At the LDA level, MoReS4 (space group P-6m2) (remark: doubtful: it includes the strain energy of another functional's geometry) shows a formation energy per atom of -0.78 eV/atom.
According to PBE, Cd<sub>2</sub>O<sub>6</sub>SiSn (space group R3) has a formation energy per atom of -1.65 eV/atom.
At the PBE level, LiNi intermetallic (space group Pm-3m) shows a formation energy per atom of 0.16 eV/atom.
At the PBE+D3(BJ) level, BiSbSe<sub>3</sub> (space group R3m) shows a formation energy per atom of -0.33 eV/atom.
At the optB88-vdW level, platinum titanium silicide (PtTiSi) (space group F-43m) (remark: doubtful: it includes the strain energy of another functional's geometry) shows a formation energy per atom of -0.57 eV/atom.
According to MACE-MPA-0 (machine-learned potential), a sheet of CuC2N2Te2 has a formation energy per atom of 0.35 eV/atom.
At the MACE-MPA-0 (machine-learned potential) level, Al<sub>2</sub>B<sub>2</sub>O<sub>7</sub>Sr (space group R32) shows a formation energy per atom of -3.01 eV/atom.
At the LDA level, tantalum niobium sulfide (Ta<sub>3</sub>NbS<sub>10</sub>) (space group Pm) shows a formation energy per atom of -0.85 eV/atom.
At the PBEsol level, θ-Ni2Si (space group P63/mmc) (remark: doubtful: it includes the strain energy of another functional's geometry) shows a formation energy per atom of -0.56 eV/atom. Experimentally, Ni2Si (Pnma) has a formation enthalpy of -139 kJ/mol.
At the PBE level, bismuth tantalum oxide (Bi<sub>3</sub>TaO<sub>7</sub>) (space group P-1) shows a formation energy per atom of -1.80 eV/atom.
At the SevenNet-l3i5 (machine-learned potential) level, Na2Ba6BiSbO12 (space group R-3) shows a formation energy per atom of -2.18 eV/atom.
At the PBE level, vanadium copper germanide (V<sub>2</sub>CuGe<sub>4</sub>) (space group Cmcm) shows a formation energy per atom of -0.07 eV/atom.
According to PBE+D3(BJ), GaInPSb (space group R3m) has a formation energy per atom of -0.17 eV/atom.
According to PBEsol, TaNbC2 (space group P-6m2) has a formation energy per atom of -0.23 eV/atom.
At the AM05 level, CGe<sub>3</sub>Si<sub>3</sub>Sn (space group Pmm2) (remark: doubtful: it includes the strain energy of another functional's geometry) shows a formation energy per atom of 0.25 eV/atom.
According to PET-OMat-S (machine-learned potential), Ti2NbC2N (space group I4mm) has a formation energy per atom of -1.06 eV/atom.
At the PBE level, CaCd2 (space group I4/mmm) shows a formation energy per atom of -0.28 eV/atom.
At the SCAN level, titanium tantalum tungsten nitride (Ti<sub>2</sub>TaWN<sub>4</sub>) (space group P3m1) (remark: doubtful: it includes the strain energy of another functional's geometry) shows a formation energy per atom of -1.26 eV/atom.
At the PBE level, Sm<sub>2</sub>CoNi<sub>2</sub>Ga<sub>9</sub> intermetallic (space group Cmcm) shows a formation energy per atom of -0.50 eV/atom.
According to LDA, Mo<sub>4</sub>SeTe<sub>7</sub> (space group Pm) (remark: doubtful: it includes the strain energy of another functional's geometry) has a formation energy per atom of -0.26 eV/atom.
At the r2SCAN+D3(BJ) level, magnesium zinc tin oxide (MgZnSn<sub>2</sub>O<sub>6</sub>) (space group R3) (remark: doubtful: it includes the strain energy of another functional's geometry) shows a formation energy per atom of -2.06 eV/atom.
At the PBEsol level, O<sub>2</sub>SV<sub>2</sub> (space group I4<sub>1</sub>md) shows a formation energy per atom of -1.58 eV/atom.
At the LDA level, PtNi<sub>3</sub> intermetallic (space group P2/m) (remark: doubtful: it includes the strain energy of another functional's geometry) shows a formation energy per atom of 0.13 eV/atom.
According to MS2, ruthenium nickel germanide (RuNi<sub>2</sub>Ge) (space group Fm-3m) has a formation energy per atom of 0.05 eV/atom.
At the PBEsol level, cubic HfO2 (space group Fm-3m) shows a formation energy per atom of -3.60 eV/atom. In experiments on HfO2 (phase not stated), the formation enthalpy is -271.1 kcal/mol (298 K).
According to vdW-DF-C09, calcium barium tin oxide (CaBaSn<sub>2</sub>O<sub>6</sub>) (space group P4/mmm) (remark: doubtful: it includes the strain energy of another functional's geometry) has a formation energy per atom of -2.34 eV/atom.
At the MACE-MPA-0 (machine-learned potential) level, AsCa<sub>2</sub>Cl<sub>3</sub>P<sub>2</sub>Si<sub>2</sub> (space group Cm) shows a formation energy per atom of -0.86 eV/atom.
According to PBE+D3, Al<sub>2</sub>NP (space group R3m) has a formation energy per atom of -0.77 eV/atom.
According to r2SCAN, Sn3S2Se (space group C2/c) (remark: doubtful: it includes the strain energy of another functional's geometry) has a formation energy per atom of -0.41 eV/atom.
According to MACE-MPA-0 (machine-learned potential), O<sub>6</sub>ScSrTaZn (space group F-43m) has a formation energy per atom of -2.52 eV/atom.
At the PBEsol level, yttrium thallium oxide (YTlO<sub>3</sub>) (space group R32) shows a formation energy per atom of -2.13 eV/atom.
According to PET-OMat-S (machine-learned potential), AlWCo<sub>6</sub> intermetallic (space group P4/mmm) has a formation energy per atom of -0.14 eV/atom.